DFT results

rev-vdW-DF2 gives Hf2VSe4Te2 (C2/m) (at 3 GPa) an electronic density of states near the Fermi level (within about 0.2 eV) of 0.521 states/eV per atom, an electron spin polarization in an energy window around E$_{F}$ of 60.30 % and a largest atomic spin magnetic moment of 1.364 Bohr magnetons.

r2SCAN+SOC predicts that Ru$_{2}$Pd$_{3}$Pt$_{3}$ (C222) has an electronic density of states near the Fermi level (within about 0.2 eV) of 1.273 states/eV per atom.

DFT (r2SCAN) gives Nb$_{6}$Si$_{2}$BC (C2/m) (fixed Zr$_{6}$Si$_{2}$BC cell) an electronic density of states near the Fermi level (within about 0.2 eV) of 0.516 states/eV per atom.

SG4 gives La$_{4}$Ir$_{3}$Zn (Pmm2) (ε_[100] = +3%, uniaxial) an electronic density of states near the Fermi level (within about 0.2 eV) of 0.657 states/eV per atom, a ΔE vs. the undeformed cell of 3.683 meV/atom and an axial stress under uniaxial loading (tensile positive) of 1.645 GPa.